Computed values

| compound | space group | system | method | distance between the Hf-O neighbours that the load stretches most (at 10% compressive strain) [Å] | distance between the Hf-O neighbours that the load stretches most (at 12% compressive strain) [Å] | distance between the Hf-O neighbours that the load stretches most (at 14% compressive strain) [Å] | distance between the Hf-O neighbours that the load stretches most (at 16% compressive strain) [Å] | distance between the Hf-O neighbours that the load stretches most (at 16.5% compressive strain) [Å] | distance between the Hf-O neighbours that the load stretches most (at 17% compressive strain) [Å] |
|---|---|---|---|---|---|---|---|---|---|
| HfO2 | P21/c | baddeleyite form with β = 100° and a < b < c, compressive strain applied along [001], remaining strain components free to relax | r²SCAN | 2.100 | 2.107 | 2.115 | 2.127 | 2.132 | 2.137 |